{"compound": "ordered In0.5Ga0.25Al0.25P", "space_group": "P1", "system": "Cm ordering, 54% unlike pairs", "method": "GFN1-xTB (tight binding)", "energy relative to the Cm order with 46% unlike pairs [meV/atom]": -5.456}
{"compound": "ordered AlP0.375As0.625", "space_group": "Cm", "system": "Cm ordering, 54% unlike pairs", "method": "PET-MAD-S 1.6 (machine-learned potential)", "energy relative to the Cm order with 46% unlike pairs [meV/atom]": -1.500}
{"compound": "ordered SnS0.75Se1.25", "space_group": "Cm", "system": "Cm ordering, 54% unlike pairs", "method": "LDA", "remark": "doubtful: it includes the strain energy of another functional's geometry", "energy relative to the Cm order with 46% unlike pairs [meV/atom]": 0.347}
{"compound": "Ga4PAsSb2", "space_group": "P1", "system": "Cm order with 54% unlike pairs", "method": "LDA", "energy relative to the Cm order with 46% unlike pairs [meV/atom]": -23.10}
{"compound": "Hg4S2SeTe", "space_group": "P1", "system": "P1 order with 50% unlike pairs", "method": "PBEsol", "energy relative to the Cm order with 46% unlike pairs [meV/atom]": -4.856}
{"compound": "ordered Cd0.25Hg0.25Zn0.5S", "space_group": "P1", "system": "Cm ordering, 54% unlike pairs", "method": "PBEsol", "energy relative to the Cm order with 46% unlike pairs [meV/atom]": -21.23}
{"compound": "ordered In0.25Ga0.25Al0.5Sb", "space_group": "P1", "system": "P1 ordering, 58% unlike pairs", "method": "PBEsol", "remark": "doubtful: it includes the strain energy of another functional's geometry", "energy relative to the Cm order with 46% unlike pairs [meV/atom]": -0.741}